Simulation summary

1. AlNi$_{2}$Li in #123, lattice fixed to that of MgNi$_{2}$Al: HSE06 hybrid DFT calculated band gap E$_{g}$ 0.00 eV
2. AlGaInTe$_{4}$ in #81, P-4 atomic arrangement with 67% mixed pairs: vdW-DF2 (remark: doubtful: it includes the strain energy of another functional's geometry) formation enthalpy -0.31 eV/atom